## rhombohedral AgBr3 (silver bromide) (space group R-3m, #166), (11-20) face, 4.2 Å slab
HSE06 results
calculated Eg (direct): 2.687 eV

## tetragonal B5N4P(100) surface (space group I-4, #82), 6.0 Å slab
HSE06 results
valence band maximum below the vacuum level: 5.87 eV

## HfZr2S6 (hafnium zirconium sulfide), Sb incorporated on the Hf sublattice in a sheet, 1 out of 4
HSE06 results
electron affinity (EA): 6.03 eV

## orthorhombic Ba-Pt-Al compound BaPtAl2 (space group Cmcm, #63)
r2SCAN+SOC results
E_f: -0.85 eV/atom

## BaMg2Zn2Ge2 (space group R-3m)
HSE06 results
near-Fermi-level density of states (DOS, window half-width ≈ 0.4 eV): 0.194 states/eV per atom

## Ti2ZnAl (space group P4/mmm), (110) surface, 5.9 Å film
PBEsol results
surface energy per unit area: 1.92 J/m²

## tetragonal VN (vanadium nitride) (space group I4_1md, #109), (110) face, 7.5 Å slab
r2SCAN+rVV10 results
calculated band gap Eg: 0.15 eV
experimental value: bulk VN (NaCl type, Fm-3m): band gap 0 eV (a metal, no gap)

## orthorhombic Zr-Au-Ga compound ZrAuGa(010) surface (space group Pnma, #62), 8.0 Å slab
WC results
near-Fermi-level density of states (DOS, window half-width ≈ 0.2 eV): 0.968 states/eV per atom